Q: What does DFT (r2SCAN) give for WTeMo2O12 (P4, tetragonal) (under biaxial strain of -0.75% in the (100) plane)?
A: The mean atomic volume is 13 A^3/atom.

Q: What does DFT-PBE give for CrFe2BAs (Cmcm)?
A: The mean atomic volume is 12 A^3/atom.

Task: estimate the MACE-MPA-0+D3(BJ) (machine-learned potential) result for ordered Ge1.5Si1.5N4 (Pm, monoclinic).
Answer: mean atomic volume 11 A^3/atom

Q: What does DFT-PBEsol give for ThAu (Cmcm, orthorhombic)?
A: The mean atomic volume is 25 A^3/atom.